Simulation summary

We ran r²SCAN on a H interstitial defect neighboring a B dopant on a Ga site in wurtzite GaN (space group P6_3mc, #186) (charge +1, Cs symmetry, local vibrational mode: the 9th highest of 13, mostly of atoms other than the defect's H and B, in a phonon gap) and found that its highest single-atom kinetic energy fraction of the mode among 3 N neighbors at 1.52 Å from the defect B atom is 0.41, its fraction of the mode's kinetic energy on an N atom 1.52 Å from the defect's B (2nd largest fraction among 3 such atoms) is 0.38, its fraction of the mode's kinetic energy on one N atom 1.01 Å from the defect H atom is 0.04 and its fraction of the mode's kinetic energy on an N atom 1.52 Å from the defect's B (3rd largest fraction among 3 such atoms) is 0.02.

We ran r²SCAN on a H interstitial defect neighboring a Sn dopant on a Si site in quartz (SiO2) (space group P3_221, #154) (charge -1, C1 symmetry, atom: the defect's H, with 1 O as neighbours) and found that its Einstein wavenumber ν̃_E in the stiffest direction with the remaining atoms held fixed is 3072 cm^-1, its Einstein-oscillator wavenumber ν̃_E for one atom vibrating along its second-stiffest axis in an otherwise rigid lattice is 1002 cm^-1 and its ν̃_E (softest axis, all other atoms fixed) is 840 cm^-1.

When NiCl2⁻ formation through loss of neutral H2O in DEA to gaseous NiCl2(OH2) is calculated with PBE0-D3(BJ)//ωB97X-D3(BJ) (remark: not checked against measurements), the minimum energy thermochemically required for the reaction at 0 K is -2.10 eV.

We ran r²SCAN on a vacancy on the Hf sublattice in ordered Hf0.5Zr0.5O2 (space group Pc, #7) (polar orthorhombic phase, Hf and Zr in alternate (001) planes, charge -4, atom: Hf with 7 O at 2.05 to 2.23 Å, 3.5 Å from the defect) and found that its ground-state Bader charge of Hf is 2.64 e and its Bader charge difference Δq of Hf (defective minus pristine crystal) is -0.02 e.

When Y on Sc's site in ScAl7N8 (space group Cm) (an ordered alloy) is calculated with HSE (remark: the host's gap may be too narrow), the (+1/0) thermodynamic transition level above the valence band edge is 0.50 eV and the (+1/0) thermodynamic transition level below the conduction band edge is 4.88 eV.

When O randomly substituted for N in ZrN (space group Fm-3m, #225) (6% of N sites, equivalent to 2.9 per 100 total lattice sites, no thermal vibrations, isotropic average) is calculated with PBEsol + Kubo-Greenwood (remark: not checked against measurements), the electrical resistivity in the T → 0 limit is 8.0 μΩ·cm and the concentration-normalised residual resistivity of the defects is 2.8 μΩ cm per % of sites.

When the reaction Mo(CO)6 → MoC6O6(NH2)* (in which the surface's Si-N bond parts, with what it took from the surface in brackets) at a full inhibitor layer of methanesulfonic acid (bound by MeSO3H + NH2* → CH3SO3* + NH3; 3.4 per nm²), less one molecule per cell, on NH2/NH-terminated amorphous Si3N4 (4.3 NH2/nm², 4.3 NH/nm²) (1.16 nm² of surface per supercell) is calculated with r2SCAN+rVV10 (remark: one patch of a glass that a learned potential made; the slab has a lower form), the net Bader charge of the reacting Si atom at the TS is 3.19 e, the net Bader charge of the reacting N atom at the TS is -1.70 e, the net Bader charge of the reacting C atom at the TS is 0.95 e and the net Bader charge of the reacting O atom at the TS is -1.34 e.

When the gas-phase addition WOCl4 + BH3 → WH(BH2O)Cl4 is calculated with CCSD(T)//ωB97X-D3(BJ) (remark: not checked against measurements; a species has a lower, rearranged form), the enthalpy of reaction at 298 K is -12.8 kJ mol⁻¹.

We ran HSE06 on r2SCAN geometries on an O atom (bonded to 1 In and 2 Ga at 1.85 to 2.15 Å) in amorphous InGaZnO4 quenched at 270 K/ps (quenched sample no. 1, free of defects) (remark: such values missed their lab check; a learned potential made the glass) and found that its C_Q(¹⁷O) is 6.64 MHz.

When the aqueous equilibrium [Ru(H2O)6]³⁺ + NO3⁻ ⇌ [Ru(NO3)(H2O)5]²⁺ + H2O (ligand, in any protonation state: nitrate) is calculated with PBE0-D3(BJ)/SMD//B3LYP-D4 with no outer waters (remark: the same calculation in ωB97M-V/SMD missed its lab check; the method's mean absolute error on like measurements is 8.8 log units), the log10 K_assoc at T = 25 °C is 6.7.

We ran PBE0-D3(BJ)/SMD//B3LYP-D4 on the aqueous cleavage of the Si-N bond of Si(OSi(OH)3)(OH)2-NHSiH3 (a cluster model of nitride with silica on it) by H3PO4 (3 further explicit waters, etchant at 1 mol/L, associative path) (remark: this method missed its lab check) and found that its ΔG(separated reactants → reactant complex) at 25 °C is 8.2 kJ mol⁻¹, its ΔG of TS1 for Si-O bond formation at 25 °C with respect to the separate reactants is 25.5 kJ mol⁻¹, its Gibbs free energy change for forming the intermediate adduct from the separated reactants at 25 °C is -4.8 kJ mol⁻¹, its relative free energy of TS2 at 25 °C (Si-N cleavage, separated reactants taken as zero) is 8.5 kJ mol⁻¹ and its G_rel of the product complex (25 °C, reference: infinitely separated reactants) is -49.5 kJ mol⁻¹.

We ran rev-vdW-DF2 on the reaction IrCl(CO)3* + Si* → Ir(CO)3* + SiCl* on the Ir(111) surface (remark: this method missed its lab check) and found that its activation energy Ea (reference: reactants adsorbed separately) is 0.37 eV.